First-principles data

Q: What does r2SCAN+rVV10 give for a top Hf atom (originally bonded to 6 O) carrying 2 Me2amd (the surface has 2 H on its O atoms; Me2amd = N,N'-dimethylacetamidinate) on bare monoclinic HfO2(-111) (1.31 nm² cell) (remark: a state may be metastable)?
A: The Δz(Hf), outward positive is 0.06 angstrom and the residual coordination number of the Hf atom to the surface is 5.

Task: estimate the TASK on r2SCAN geometries result for Cd-site-doped CdTe (F-43m) with 9.0×10²⁰ Na atoms per cm³ (6.25% of that sublattice) (periodic array of neutral dopants, at the undoped r2SCAN+rVV10 lattice, no spin-orbit coupling) (remark: not checked against measurements).
Answer: free holes per dopant 1

Task: estimate the r2SCAN-D4//ωB97X-D3(BJ) result for the gas-phase dissociative ionization e⁻ + ScH(OiPr)2 → ScH(OiPr)⁺ + OiPr + 2 e⁻ (remark: not checked against measurements).
Answer: thermodynamic threshold (T = 0 K) 10.82 eV

Q: What does DD-PBE0 on HSE06 geometries give for the Na–Zn complex (Na<sub>i</sub>–Zn<sub>Si</sub>) in diamond cubic Si (space group Fd-3m) (charge 0, spin 1/2, about Cs symmetry, nucleus: Si with 4 Si at 2.35 to 2.36 Å, 3.75 Å from the atom with the most spin, mean of 2 alike) (remark: probably depends on the cell's size)?
A: The ∫(ρ↑ − ρ↓) dV over the atom's Voronoi cell is 0.032 electrons.

Q: What does r2SCAN on HSE06 geometries give for the O–O complex (O<sub>i</sub>–O<sub>i</sub>) in ferroelectric orthorhombic HfO<sub>2</sub> (charge -1, spin 1/2, about C1 symmetry, nucleus: Hf with 9 O at 2.03 to 2.85 Å, 2.08 Å from the atom with the most spin) (remark: this charge is never the stable one; the electron may be partly the host's own)?
A: The ∫(ρ↑ − ρ↓) dV over the atom's Voronoi cell is -0.012 electrons.

Task: estimate the r2SCAN with semicore states result for an O atom (bonded to 2 In and 1 Ga at 1.81 to 2.22 Å) in amorphous In-Ga-Zn oxide (In:Ga:Zn = 1:4:1) (defect-free, quenched sample 3) (remark: such values missed their lab check; a learned potential made the glass).
Answer: electric quadrupole coupling constant C_Q of the O-17 nucleus 4.38 MHz

Q: What does PBEsol give for the band of the symmetric Ru-C stretch of CH bonded to two C and Ru (one mode per cell) at the reacting site after the step Ru(EtCp)2 → C14H17Ru* + H* (Ru(EtCp)2 dissociates at a C-H bond of an ethyl's CH3) on bare Ir(111) (1.0 nm² cell) (remark: not checked against measurements; the product may have lower forms)?
A: The IR intensity per cell with the field normal to the surface is 10 km/mol.

Q: What does r2SCAN give for a Zn atom (bonded to 4 O; 3.90 Å from the defect) at an O vacancy (charge +2; the missing O was bonded to 2 Ga and 1 Zn; nearest metals Ga at 2.0 Å, Ga at 2.1 Å, Zn at 2.1 Å, Ga at 2.2 Å and Ga at 3.2 Å) in amorphous Ga-Zn-O with Ga:Zn = 1:1 (remark: not checked against measurements; a learned potential made the glass; includes a lasting rearrangement of the glass; without the cell's charged background, about 0.2 eV higher per unit of positive charge; with the core hole its sign may differ)?
A: The ΔE<sub>B</sub>(Zn 1s, initial state) with respect to the pristine-film Zn average is -0.45 eV and the initial-state Zn 1s core-level shift (CLS) from the same atom's binding energy in the pristine structure is -0.30 eV.

Q: What does HISS give for the H–As complex (H<sub>i</sub>–As<sub>Si</sub>) in 4H-SiC (on the quasi-cubic site of Si, net spin 0 μB at charge +2 and 1 μB at charge +1, in a metastable form at charge +2) (remark: one charge is never the lowest (negative U); the pair isn't bound at some charges)?
A: The ΔQ (+2/+1) is 2.74 amu^½ Å and the maximum displacement of any atom between the q = +2 and q = +1 geometries is 1.89 angstrom.

Q: What does HSE06 ΔSCF on r2SCAN+rVV10 geometries give for a C atom (bonded to 3 H and Al, and to Al of the surface) of intact adsorbed AlMe3 on bare non-crystalline Al<sub>2</sub>O<sub>3</sub> (coverage 0.90 per nm²) (remark: not checked against measurements; one small patch, and a learned potential made the glass; at best metastable, as a reacted form is lower)?
A: The C 1s binding energy shift relative to C bonded to 3 H and Al in gas-phase trimethylaluminum is 0.49 eV.

Task: estimate the HSE06 on r2SCAN geometries result for an O atom (bonded to 3 In; 3.37 Å from the defect) at an O vacancy (charge 0; the missing O was bonded to 3 In; nearest metals In at 1.7 Å, In at 2.3 Å, In at 2.5 Å, In at 3.0 Å and In at 3.2 Å) in amorphous In-Zn oxide (In:Zn = 2:1) (remark: such values missed their lab check; a learned potential made the glass; the structure isn't a minimum in HSE06).
Answer: electric quadrupole coupling constant C_Q of the O-17 nucleus 5.82 MHz

Task: estimate the rev-vdW-DF2 result for the decomposition of surface-bound HCHO to surface-bound HCO and H on Mo(110) with 8.9 coadsorbed Cl atoms per nm² (1.12 nm² cell) (remark: the layer rearranges into a higher form than its reference, and a lower one may exist).
Answer: C-H separation at the saddle point for the dissociating bond 1.73 angstrom, TS imaginary mode frequency with a frozen slab (absolute value) 882 cm⁻¹, q<sub>Bader</sub>(ads) at the TS -1.09 e and ZPVE correction to the forward barrier height -0.15 eV

Q: What does one-shot HSE06 on r2SCAN+rVV10 orbitals and geometries give for a free-standing (110) film of 6 cation layers cut from rutile (P42/mnm) TiO2 (2×1 cell, bare, doped with 1 Ca for Ti and 1 O vacancy per 38 Å² cell, dopants in the outermost cation layer) (remark: not checked against measurements)?
A: The solution energy (taking up rock-salt CaO and giving off rutile TiO2) is -0.007 eV per Ca.

Q: What does HSE06 on r2SCAN geometries give for interstitial Sn in amorphous HfO<sub>2</sub> (charge +1, Fermi level at mid-gap, mean over cells' lowest sites) (remark: not checked against measurements; a learned potential made the glass; an electronic state is unsure; the glass settled further in some cells)?
A: The solution energy relative to a free tin atom is -1.36 eV.

Task: estimate the r2SCAN result for an H atom (neighbours Ga at 1.57 Å (which has 3 O), Zn at 2.13 Å (3 O); nearest O at 2.52 and 2.53 Å) at an O vacancy with one H 2.7 Å away (charge -1; as H on metal; the missing O was bonded to 1 In, 1 Ga and 1 Zn; the metals nearest to the vacant site are Zn at 1.8 Å, In at 1.8 Å, In at 2.8 Å, In at 2.9 Å and Ga at 3.1 Å) in amorphous In-Ga-Zn oxide (In:Ga:Zn = 4:2:3) (remark: such values missed their lab check, which had only other elements; a learned potential made the glass; metals trap two of the electrons, and in HSE06 such forms are almost never as stable as charge +1).
Answer: nuclear quadrupole coupling constant C_Q of ²H 0.073 MHz and EFG tensor asymmetry 0.12

Q: What does harmonic transition-state theory on RPBE//rev-vdW-DF2 give for the reaction SiH3CH3* → CH3* + SiH3* on Si-terminated CoSi2(111) precovered with 3.4 acac per nm² (1.49 nm² cell, acac: acetylacetonate) (remark: the layer has a lower arrangement that the search missed; the surface itself rearranges; the layer rearranges into a higher form than its reference, and a lower one may exist; the barrier may be too low, as DFT didn't follow the whole path)?
A: The log10 of the reactive sticking probability at 300 °C, assuming no blocking by the layer is -26.2.